First-principles data

According to derived from DFT (r2SCAN), Li6Ba6In6NHOF36 (space group #1) (start: r²SCAN) has a r²SCAN bandgap before the G₀W₀ correction of 1.71 eV.
According to derived from DFT (r2SCAN), KLi3Ti2F12 (space group R-3c) (start: r²SCAN) has a r²SCAN bandgap before the G₀W₀ correction of 5.46 eV.
According to derived from DFT (r2SCAN), Ag2MgGeS4 (space group #7) has a r²SCAN bandgap before the G₀W₀ correction of 1.88 eV.
According to derived from DFT (r2SCAN), Y6ZnGe2S14 (space group #143) has a r²SCAN bandgap before the G₀W₀ correction of 2.52 eV.
At the derived from DFT (r2SCAN) level, HgF2 (space group #64) shows a r²SCAN bandgap before the G₀W₀ correction of 1.44 eV.
According to derived from DFT (r2SCAN), NaLiLu2(NO3)8 (space group P1) (start: r²SCAN) has a r²SCAN bandgap before the G₀W₀ correction of 3.88 eV.
According to derived from DFT (r2SCAN), Li5MgAl3TiF20 (space group #35) has a r²SCAN bandgap before the G₀W₀ correction of 4.78 eV.
According to derived from DFT (r2SCAN), PtS (space group #167) has a r²SCAN bandgap before the G₀W₀ correction of 1.02 eV.
According to DFT (r2SCAN), cubic perovskite KVF3 (start: r²SCAN) has a r²SCAN bandgap before the G₀W₀ correction of 2.27 eV.
According to derived from DFT (r2SCAN), ordered Cs1.5Rb0.5PbSn0.5Si0.5 (space group #9) (start: r²SCAN) has a r²SCAN bandgap before the G₀W₀ correction of 1.06 eV.
At the derived from DFT (r2SCAN) level, GaAl(OH)2F4 (space group Imma) shows a r²SCAN bandgap before the G₀W₀ correction of 5.54 eV.
According to derived from DFT (r2SCAN), ordered Cs0.5Rb0.5Sc3In3NO2F20 (space group #2) (start: r²SCAN) has a r²SCAN bandgap before the G₀W₀ correction of 3.93 eV.